First-principles data

Q: What does LAK on r²SCAN geometries give for an O atom (bonded to 3 In and 1 Zn at 1.97 to 2.22 Å) in a-InGaZnO4 model prepared by cooling at 3 K/ps (quenched, defect-free, sample ID 7) (remark: such values missed their lab check; a learned potential made the glass)?
A: The quadrupole coupling C_Q of ¹⁷O is 1.59 MHz.

Task: estimate the transition-state theory on HSE06-D3(BJ)//r²SCAN+rVV10 result for the reaction O-[C3H9Si]* + HfCp(OMe)3 → O-Hf(C5H5)(OMe)2* + [C3H9Si]OMe (HfCp(OMe)3 = (cyclopentadienyl)trimethoxohafnium) at a full inhibitor layer of (dimethylamino)trimethylsilane (bound by SiMe3(NMe2) + H* → SiC3H9* + C2H7N; 2.8 per nm²), less one molecule per cell, on a-SiO2 with a surface OH coverage of 4.1 per nm² (1.45 nm² slab cell, gas phase at 10 Pa) (remark: not checked against measurements; an unconfirmed saddle; one patch of a glass that a learned potential made; the separated products may be too high; the slab has a lower form; with estimated vibrations).
Answer: log10 of the net rate per site in s⁻¹, ignoring competing reactions (150 °C) -20.0, log10 of the net rate per site in s⁻¹, ignoring competing reactions (250 °C) -17.2 and log10 of the net rate per site in s⁻¹, ignoring competing reactions (350 °C) -15.3

Q: What does harmonic transition-state theory on optB88-vdW//rev-vdW-DF2 give for the reaction CH2NH* → CH2* + NH* on Ru(0001) (remark: the same calculation in rev-vdW-DF2 missed its lab check on barriers)?
A: The log10 of the forward rate constant in s⁻¹ (200 °C) is 2.2, the log10 of the forward rate constant in s⁻¹ (300 °C) is 4.2, the log10 of the forward rate constant in s⁻¹ (400 °C) is 5.6, the log10 of the backward rate constant in s⁻¹ (300 °C, per site at unit coverages) is -3.8 and the log10 of the reaction probability per collision from the gas (300 °C) is 0.0.

Task: estimate the ωB97M-V/C-PCM//B3LYP-D4 result for SiF3–CH3 + F⁻(aq) (Si–C cleavage, low-k OSG cluster model) (1 further explicit water, etchant at 1 mol/L, associative path) (remark: this method missed its lab check; with so few waters the separated reactants lie too high, so the etchant seems too reactive).
Answer: Gibbs energy barrier at 25 °C (largest rise from the reactants or any minimum reached first) 129.3 kJ/mol and log10 of the Eyring rate per bond in s⁻¹ (25 °C, 1 mol/L of etchant) -9.9

Q: What does rev-vdW-DF2 give for a single Co_ad on bare, dimerized Si(100) (buckled, p(2×2)) (without surface reaction) (remark: the same calculation in r2SCAN+rVV10 missed its lab check; an atom lies within the surface)?
A: The binding energy against the free atom (positive if bound) is 4.33 eV.

Q: What does HSE06 on r²SCAN+rVV10 geometries give for an isolated slab with 8 metal-atom layers built from bulk P21/c HfO2 in the (101) orientation (clean surface) (remark: not checked against measurements; the k-mesh can miss a band edge)?
A: The electron affinity (from the bulk band edge, mean of both faces) is 1.31 eV.

Task: estimate the transition-state theory on CCSD(T)//PBE0-D3(BJ) result for the gas-phase reaction Si(iBu)F3 → SiHF3 + Me2C=CH2 (remark: not checked against measurements).
Answer: log10 of the high-pressure rate constant in s⁻¹ (200 °C) -22.3, log10 of the high-pressure rate constant in s⁻¹ (300 °C) -16.2 and log10 of the high-pressure rate constant in s⁻¹ (400 °C) -11.8

Q: What does ωB97M-V/SMD//B3LYP-D4 give for aqueous Ge–Ge bond scission in the Ge model cluster Ge(GeH3)F2–GeH3 by HF (3 extra explicit H2O, [etchant] = 1 M, direct route, no adduct) (remark: this method missed its lab check)?
A: The electronic energy of the reactant complex relative to the separated reactants is -25.4 kJ/mol, the electronic energy of the intermediate relative to the separated reactants (with the bond broken and a new group on the center) is 93.5 kJ/mol, the electronic energy of the second transition state relative to the separated reactants (2 H transfers) is 102.4 kJ/mol and the electronic energy of the product complex relative to the separated reactants is -40.7 kJ/mol.

Q: What does r²SCAN on r²SCAN+rVV10 geometries give for an O atom (bonded to H and C, and to Mo of the surface; donating an H bond to O) of intact adsorbed acetylacetone (enol) on bare Mo(110) slab (θ = 0.89 nm⁻²)?
A: The Bader charge of O (ground state) is -1.20 e, the Bader charge of O (with the core hole, counting its charge) is -0.79 e and the adsorbate's gain of Bader electrons with the core hole (which overstates the charge transfer) is 0.66.

Q: What does HISS give for V_O near the a-HfO2/a-InGa3Zn2O8 interface (5.8 Å into the amorphous HfO2 from interface 1, total charge +2, reaction: H in the O vacancy + H on a nearby anion → the vacancy + H2) (remark: one path at one site in one model; not checked against measurements)?
A: The forward barrier is 0.86 eV, the reverse barrier is 0.42 eV and the reaction energy (final less initial state) is 0.43 eV.